First-principles data

rev-vdW-DF2 gives the (01-13) face of HgCl<sub>2</sub> [P-3m1] (remark: perhaps lowered by a distortion) an E<sub>surf</sub> of 0.17 J m-2.
r2SCAN gives BaBe3O4 [R3] an enthalpy of formation of -2.86 eV atom⁻¹.
PBEsol predicts that Ag3SBr [Fmm2] has an enthalpy of formation of -0.10 eV atom⁻¹.
r2SCAN predicts that Y<sub>3</sub>Si<sub>5</sub> [P-62m] has an enthalpy of formation of -0.70 eV atom⁻¹.
HSE06 gives Na<sub>2</sub>Sn<sub>2</sub>O<sub>3</sub> [Pmc2<sub>1</sub>] a computed band gap of 1.21 eV.
VASP (PBE) gives 1e15 cm⁻³ doped AlP of thickness 0.65 µm a breakdown voltage of 39.5 V and an electron ionization threshold energy of 3.20 eV.
r2SCAN gives the (211) face of B2 MgAu [Pm-3m] an electron work function of 3.95 eV.
r2SCAN gives FeNiSi [Pnma] a crystallographic density D<sub>x</sub> of 6.93 g/cm3, an E<sub>hull</sub> (compound itself excluded from the hull) of 32 meV atom⁻¹, a cohesive energy per atom of 5.02 eV atom⁻¹ and a D(E<sub>F</sub>) of 0.33 per eV per atom.